{"formula": "Tl2ZnSnBr6", "sg": "R-3", "xc": "r²SCAN+rVV10", "ab-plane hole mass [m₀]": 0.77, "c-axis hole effective mass [m₀]": 0.98}
{"formula": "CsLiReBr6", "sg": "P-31c", "xc": "r²SCAN+rVV10", "ab-plane hole mass [m₀]": 6.4, "c-axis hole effective mass [m₀]": 17}
{"formula": "BaCO3", "sg": "C2/m", "xc": "DFT (r2SCAN)", "c-axis hole effective mass [m₀]": 2.3, "hole effective mass along the b axis [m₀]": 2.5, "effective mass of holes normal to the (100) plane [m₀]": 26}
{"formula": "YLi2RbBr6", "sg": "R3, no. 146", "xc": "r²SCAN+rVV10", "ab-plane hole mass [m₀]": 2.3, "c-axis hole effective mass [m₀]": 17}
{"formula": "AgYSrTe3", "sg": "Cmcm, no. 63", "xc": "r²SCAN+rVV10", "c-axis hole effective mass [m₀]": 0.46, "hole effective mass along a [m₀]": 0.48, "hole effective mass along the b axis [m₀]": 1.1}
{"formula": "thallium(I) phosphate", "sg": "P6_3, no. 173", "xc": "DFT (r2SCAN)", "ab-plane hole mass [m₀]": 1.9, "c-axis hole effective mass [m₀]": 0.84}
{"formula": "Ni3K4O6", "sg": "P1, no. 1", "xc": "r²SCAN+U", "mh* (7° from a) [m₀]": 12, "hole effective mass mh* at 8° from the b* axis [m₀]": 48}
{"formula": "Mn12O7F17", "sg": "P1, no. 1", "xc": "r²SCAN+U", "hole effective mass along [1−10] [m₀]": 3.0}
{"formula": "La3CBr5", "sg": "C2/c", "xc": "r²SCAN+rVV10", "mh* (6° from a) [m₀]": 5.7, "hole effective mass along the b axis [m₀]": 10, "hole effective mass mh* at 6° from the (001) normal [m₀]": 24}
{"formula": "PuNa2SbSe4", "sg": "P2/m, no. 10", "xc": "r²SCAN+rVV10", "hole effective mass along the b axis [m₀]": 9.4, "mh* (5° from a) [m₀]": 12}
{"formula": "C12H14N4O5", "sg": "P-1, no. 2", "xc": "r²SCAN+rVV10", "effective mass of holes in a direction inclined at 9° to [01−1] [m₀]": 4.4, "mh* (8° from a) [m₀]": 15}
{"formula": "TiMn3Ba4O12", "sg": "R-3m, no. 166", "xc": "r²SCAN+U", "ab-plane hole mass [m₀]": 2.7, "c-axis hole effective mass [m₀]": 3.2}
{"formula": "monazite-(Nd) (neodymium phosphate)", "xc": "DFT (r2SCAN)", "hole effective mass along the b axis [m₀]": 2.3, "hole effective mass mh* at 14° from the (001) normal [m₀]": 7.6, "mh* (14° from a) [m₀]": 8.8}
{"formula": "CuMnBr3", "sg": "P21/m", "xc": "r²SCAN+U+rVV10", "hole effective mass along the b axis [m₀]": 1.7}
{"formula": "HfSc2MgO6", "sg": "R3, no. 146", "xc": "DFT (r2SCAN)", "ab-plane hole mass [m₀]": 7.3, "c-axis hole effective mass [m₀]": 4.9}
{"formula": "Pu3PaRb3S8", "sg": "R-3m, no. 166", "xc": "r²SCAN+rVV10", "ab-plane hole mass [m₀]": 17, "c-axis hole effective mass [m₀]": 46}
{"formula": "Li2Ba2BiP", "sg": "P-6m2", "xc": "r²SCAN+rVV10", "ab-plane hole mass [m₀]": 0.33, "c-axis hole effective mass [m₀]": 0.92}
{"formula": "ZnBeO2", "sg": "I-42d", "xc": "DFT (r2SCAN)", "ab-plane hole mass [m₀]": 2.3, "c-axis hole effective mass [m₀]": 1.5}
{"formula": "BaZnSe2O6", "sg": "P2_1/c, no. 14", "xc": "DFT (r2SCAN)", "effective mass of holes in a direction inclined at 15° to [101] [m₀]": 3.0, "effective mass of holes in a direction inclined at 13° to [10−1] [m₀]": 14, "hole effective mass along the b axis [m₀]": 17}
{"formula": "CeSc2Br6", "sg": "C2/m", "xc": "r²SCAN+rVV10", "hole effective mass along the b axis [m₀]": 4.7, "hole effective mass at 2° from the c axis [m₀]": 15}
{"formula": "Li8CrS6", "sg": "P63cm", "xc": "DFT (r2SCAN)", "ab-plane hole mass [m₀]": 2.5, "c-axis hole effective mass [m₀]": 1.9}
{"formula": "SnMnAgS4", "sg": "Imma, no. 74", "xc": "DFT (r2SCAN)", "c-axis hole effective mass [m₀]": 0.66, "hole effective mass along a [m₀]": 1.8, "hole effective mass along the b axis [m₀]": 2.5}
{"formula": "Na2Mg3(SO4)3(OH)2·4H2O", "sg": "Cmc21", "xc": "DFT (r2SCAN)", "c-axis hole effective mass [m₀]": 6.8, "hole effective mass along the b axis [m₀]": 34}
{"formula": "YHI2", "sg": "R3m", "xc": "r²SCAN+rVV10", "ab-plane hole mass [m₀]": 1.3, "c-axis hole effective mass [m₀]": 0.78}
{"formula": "NbKRb2OF5", "sg": "I4mm, no. 107", "xc": "DFT (r2SCAN)", "ab-plane hole mass [m₀]": 17}
{"formula": "C2H2KN9", "sg": "P2_1/c, no. 14", "xc": "r²SCAN+rVV10", "effective mass of holes in a direction inclined at 6° to [10−1] [m₀]": 2.6, "effective mass of holes in a direction inclined at 2° to [101] [m₀]": 4.0}
{"formula": "ordered Mg0.2Zn0.8Se", "sg": "P3m1, no. 156", "xc": "DFT (r2SCAN)", "ab-plane hole mass [m₀]": 0.83}
{"formula": "MoOF4", "sg": "P21/c", "xc": "r²SCAN+rVV10", "hole effective mass along the b axis [m₀]": 22, "hole effective mass along [10−1] [m₀]": 28}
{"formula": "In4MnCdS8", "sg": "P-4, no. 81", "xc": "r²SCAN+rVV10", "ab-plane hole mass [m₀]": 3.8, "c-axis hole effective mass [m₀]": 5.3}
{"formula": "Pd3ZnNa4O8", "sg": "C2/m, no. 12", "xc": "DFT (r2SCAN)", "hole effective mass mh* at 27° from the (001) normal [m₀]": 1.4, "hole effective mass along the b axis [m₀]": 4.1, "effective mass of holes in a direction inclined at 8° to [10−1] [m₀]": 48}
{"formula": "CmTaO4", "sg": "P2/c, no. 13", "xc": "DFT (r2SCAN)", "c-axis hole effective mass [m₀]": 8.8, "hole effective mass along the b axis [m₀]": 18, "effective mass of holes normal to the (100) plane [m₀]": 23}
{"formula": "PdK2P2S6", "sg": "Pnma, no. 62", "xc": "r²SCAN+rVV10", "hole effective mass along the b axis [m₀]": 0.68, "hole effective mass along a [m₀]": 1.6, "c-axis hole effective mass [m₀]": 5.5}